DFT results

| Compound | Symmetry | Case | Method | Remark | Result |
|---|---|---|---|---|---|
| NiPt5Ge3 (010) | Amm2, no. 38 | 17.3 Å thick | HISS | doubtful: it includes the strain energy of another functional's geometry | specific surface energy 1.5 J/m^2 |
| GaIn2Ba (010) | Amm2, no. 38 | 7.6 Å thick | HSE06 | - | average DOS within approximately ±0.2 eV of the Fermi level 0.525 states/eV per atom |
| PdTe5 (100) | P2/m, no. 10 | 5.1 Å thick | PBEsol+DMFT | - | largest screened d-shell local moment in the paramagnetic phase 0.000 μ_B; maximum equal-time d-shell moment 0.855 μ_B |
| Cu2SnSSe2 | Cmc21 | (110) surface, 5.9 Å film | PBEsol | - | ionization potential 5.1 eV |
| Bi2GaZr6 (10-10) | P-62m, no. 189 | 19.9 Å thick | PBEsol | - | work function Φ 3.7 eV |
| Sb4Te3 | R-3m, no. 166 | Mn_Sb (site 4 of 4), Mn doping level: 12.5% | PBEsol+SOC | doubtful: the moment doesn't fit the electron count, so bands are partly filled on this k-mesh | total spin moment per cell 4.39 μ_B; maximum atom-resolved spin moment 3.975 μ_B; maximum on-site orbital magnetic moment (absolute value) 0.049 μ_B |
| La5PSe4 (110) | I4/mmm, no. 139 | 9.0 Å thick | PBEsol | - | specific surface energy 0.6 J/m^2 |
| NiFe5 | - | (010)-cut slab, around 15 Å thick, {110} surface in the parent cubic setting, substitutional Ru on the outermost Fe sites | r2SCAN | doubtful: the result may owe much to the strain of another method's geometry | net spin moment 1.9 μ_B/atom |
| NiPdTaTe3 | - | neutral V_Ta in a sheet, relative to the pure elements, supercell of 36 atoms | PBEsol | - | E_form 3.1 eV |
| Al6AuPd5 | P2/m, no. 10 | - | HSEsol | - | average DOS within approximately ±0.4 eV of the Fermi level 0.221 states/eV per atom |
| Zn2RhTi3 (110) | P4mm, no. 99 | 8.8 Å thick | r2SCAN+D3(BJ) | - | specific surface energy 2.3 J/m^2 |
| Ga4PtRh | P4/mmm, no. 123 | Pb_Ga, 1 out of 16 | OFR2 | - | energy of substitution 1.2 eV |
| Zr2TiTe6 | - | sheet | HSE06 | doubtful | work function Φ 4.9 eV |
| AlSc5YN7 | Cm, no. 8 | P_N (site 2 of 7), 1 out of 14 | SevenNet-0 (machine-learned potential) | - | energy of substitution 1.7 eV |
| Sc3Au3ZnSn2 | Amm2 | - | AM05 | doubtful: it includes the strain energy of another functional's geometry | mixing enthalpy with respect to P-62m ScAuSn and P-62m ScAuZn -39.51 meV atom⁻¹ |
| In2Mg5Sr (010) | Immm, no. 71 | 8.7 Å thick | TM | - | work function Φ 3.4 eV |
| GaInPSb (010) | Cm, no. 8 | 4.2 Å thick | PBEsol | - | theoretical Eg^dir 1.544 eV |
| Mg3MoN4 | Pmn21 | Ga substituting for Mg (site 1 of 2), 1 in 12 | r2SCAN | - | energy of substitution 2.6 eV |
| GaScMgSe4 | P222, no. 16 | - | PBEsol | - | formation energy -1.0 eV atom⁻¹ |
| CdCu4Yb | F-43m, no. 216 | neutral V_Cd, relative to the pure elements, supercell of 24 atoms | rMS-RPBEl | doubtful: it includes the strain energy of another functional's geometry | E_form 1.4 eV |
| AlZnPtRu (110) | F-43m, no. 216 | 4.2 Å thick | PBEsol+DMFT | - | largest screened d-shell local moment in the paramagnetic phase 0.355 μ_B; maximum equal-time d-shell moment 1.459 μ_B; ratio of the quasiparticle effective mass to the band mass 1.322 |
| Bi2PdRuHf2 | I-42d, no. 122 | - | v2-sregTM | - | average electron effective mass 0.18 m_0 |
| Al2Co3Mn | P4/mmm, no. 123 | - | PBEsol | - | lowest optical-branch frequency at the BZ center (negative for an imaginary mode) 161.3 1/cm |
| Ag2SiSeTe2 (010) | Cmc2_1, no. 36 | 7.4 Å thick | HISS | - | theoretical energy band gap 2.2 eV |